First-principles data

Calculations on Cd4RbP2As [R-3m, no. 166] with BEEF-vdW yield a lowest optical phonon at the zone centre (negative if imaginary) of 34.32 cm⁻¹.